Calculated properties

Within SevenNet-l3i5 (machine-learned potential), monoclinic Ta2Cr2C3 [C2/m, #12] (+3% biaxial strain in the (010) plane) (remark: without LO-TO splitting) is found to have a highest-frequency Γ mode without LO–TO splitting of 630 cm⁻¹.